Computed values

Crystal; Space group; Case; Theory; Remark; Result
ZnInGaO4; R3m, #160; Sc(Ga), ordered model, neutral, 1e20 defects/cm³; PBEsol (partly with r2SCAN force constants) + T-matrix and Boltzmann transport; "the same calculation in r2SCAN missed its lab check; the real, disordered material conducts heat much less well"; "mean phonon-defect scattering rate (0.5 THz) 0.0020 ns⁻¹; mean phonon-defect scattering rate (1 THz) 0.031 ns⁻¹; mean phonon-defect scattering rate (1.5 THz) 0.16 ns⁻¹; mean phonon-defect scattering rate (2 THz) 0.60 ns⁻¹; mean phonon-defect scattering rate (3 THz) 6.5 ns⁻¹; mean phonon-defect scattering rate (4 THz) 8.4 ns⁻¹"
MgO; -; Y(Mg), charge +1, no free-carrier scattering, 1e20 defects/cm³; r2SCAN + T-matrix and Boltzmann transport; "this method missed its lab check on dopants that give free carriers; the defect's scattering is probably a little low"; "mean phonon-defect scattering rate (2 THz) 0.65 ns⁻¹; mean phonon-defect scattering rate (3 THz) 3.9 ns⁻¹; mean phonon-defect scattering rate (4 THz) 24 ns⁻¹; mean phonon-defect scattering rate (6 THz) 180 ns⁻¹; mean phonon-defect scattering rate (8 THz) 90 ns⁻¹; mean phonon-defect scattering rate (12 THz) 180 ns⁻¹"
β-SiC; -; W(C), charge +4, W relaxed off the site, like an interstitial beside a vacancy, no free-carrier scattering, 1e20 defects/cm³; r2SCAN + T-matrix and Boltzmann transport; "this method missed its lab check on dopants that give free carriers; the defect's scattering is probably a little low"; "mean phonon-defect scattering rate (2 THz) 8.7 ns⁻¹; mean phonon-defect scattering rate (3 THz) 350 ns⁻¹; mean phonon-defect scattering rate (4 THz) 600 ns⁻¹; mean phonon-defect scattering rate (6 THz) 360 ns⁻¹; mean phonon-defect scattering rate (8 THz) 240 ns⁻¹; mean phonon-defect scattering rate (12 THz) 240 ns⁻¹"
Ge; -; Re(Ge), charge -1, no free-carrier scattering, 1e20 defects/cm³; PBEsol (partly with r2SCAN force constants) + T-matrix and Boltzmann transport; "the same calculation in r2SCAN missed its lab check on dopants that give free carriers; the host's gap nearly or wholly closes in this functional"; "mean phonon-defect scattering rate (0.5 THz) 0.063 ns⁻¹; mean phonon-defect scattering rate (1 THz) 1.8 ns⁻¹; mean phonon-defect scattering rate (1.5 THz) 65 ns⁻¹; mean phonon-defect scattering rate (2 THz) 90 ns⁻¹; mean phonon-defect scattering rate (3 THz) 58 ns⁻¹; mean phonon-defect scattering rate (4 THz) 15 ns⁻¹"
GaAs; -; Ni(i), neutral, 1e20 defects/cm³; r2SCAN + T-matrix and Boltzmann transport; this method missed its lab check; "mean phonon-defect scattering rate (0.5 THz) 0.024 ns⁻¹; mean phonon-defect scattering rate (1 THz) 0.67 ns⁻¹; mean phonon-defect scattering rate (1.5 THz) 13 ns⁻¹; mean phonon-defect scattering rate (2 THz) 72 ns⁻¹; mean phonon-defect scattering rate (3 THz) 77 ns⁻¹; mean phonon-defect scattering rate (4 THz) 12 ns⁻¹"
beta-Si3N4; P63/m; In on Si's site, charge -1, no free-carrier scattering, 1e20 defects/cm³; HSE06 (partly with r2SCAN force constants) + T-matrix and Boltzmann transport; "the same calculation in r2SCAN missed its lab check on dopants that give free carriers; the defect's scattering is probably a little low; this method makes the pure crystal's conductivity far too high"; "mean phonon-defect scattering rate (2 THz) 4.9 ns⁻¹; mean phonon-defect scattering rate (3 THz) 170 ns⁻¹; mean phonon-defect scattering rate (4 THz) 490 ns⁻¹; mean phonon-defect scattering rate (6 THz) 130 ns⁻¹; mean phonon-defect scattering rate (8 THz) 170 ns⁻¹; mean phonon-defect scattering rate (12 THz) 140 ns⁻¹"
C; Fd-3m, #227; Pt(C), charge +1, 1 unpaired electron, no free-carrier scattering, 1e20 defects/cm³; HSE06 (partly with r2SCAN force constants) + T-matrix and Boltzmann transport; "the same calculation in r2SCAN missed its lab check on dopants that give free carriers; leaves out scattering by the defect's spin or reorientation; rough, as its electronic state depends on the k-points; the force constants are rough"; "mean phonon-defect scattering rate (4 THz) 950 ns⁻¹; mean phonon-defect scattering rate (6 THz) 65 ns⁻¹; mean phonon-defect scattering rate (8 THz) 58 ns⁻¹; mean phonon-defect scattering rate (12 THz) 150 ns⁻¹; mean phonon-defect scattering rate (16 THz) 160 ns⁻¹; mean phonon-defect scattering rate (24 THz) 120 ns⁻¹"
BN; F-43m, #216; F(N), charge +1, 1 unpaired electron, no free-carrier scattering, 1e20 defects/cm³; HSE06 (partly with r2SCAN force constants) + T-matrix and Boltzmann transport; "the same calculation in r2SCAN missed its lab check on dopants that give free carriers; the defect's scattering is probably a little low; leaves out scattering by the defect's spin or reorientation; from a small supercell, whose images affect the defect strongly; rough, as an atom is too loosely held to be harmonic; rough, as its distortion may be an artifact of one k-point"; "mean phonon-defect scattering rate (3 THz) 26 ns⁻¹; mean phonon-defect scattering rate (4 THz) 130 ns⁻¹; mean phonon-defect scattering rate (6 THz) 14 ns⁻¹; mean phonon-defect scattering rate (8 THz) 84 ns⁻¹; mean phonon-defect scattering rate (12 THz) 86 ns⁻¹; mean phonon-defect scattering rate (16 THz) 120 ns⁻¹"